Crystal  System  Theory  Remark  log10 k_fwd (k_fwd in s⁻¹, adsorbed reactant) at 250 °C
amorphous HfO₂ film surface with an areal OH density of 6.7/nm²  reaction MoCp2H2 → MoH(C5H5)2* + H* (MoCp2H2 = bis(cyclopentadienyl)dihydridomolybdenum), 1.19 nm² supercell, gas pressure 10 Pa  transition-state theory on ωB97M-V//r²SCAN+rVV10  r2SCAN+rVV10 missed its lab check on sticking probabilities; from a constrained structure, not a true saddle; one patch of a glass that a learned potential made; with estimated vibrations  -13.0
bare W(110)  reaction [C4H9S]* + Ru(EtCp)2 → EtCp* + [C4H9S]Ru(EtCp) (Ru(EtCp)2 = bis(ethylcyclopentadienyl)ruthenium) at a full inhibitor layer of butanethiol (bound by BuSH → C4H9S* + ½ H2; 6.1 per nm²), less one molecule per cell,, 1.48 nm² cell, gas at 10 Pa  transition-state theory on rev-vdW-DF2//r²SCAN+rVV10  not checked against measurements; from a constrained structure, not a true saddle; the reference layer relaxed to a lower form; with estimated vibrations  -43.7